α-cristobalite SiO2(101) with 4.9 single silanols per nm², band of the Si-O stretch of O bonded to Hf and Si (mixed with the C-C stretch of CH3 bonded to C; one mode per cell) at the reacting site after the step O-H* + Hf(NEt2)4 → O-Hf(NEt2)3* + HNEt2, 1.6 nm² cell by rev-vdW-DF2 (remark: not checked against measurements; the product may have lower forms) → integrated IR absorption intensity per cell, polarised along the surface normal 3.3 km/mol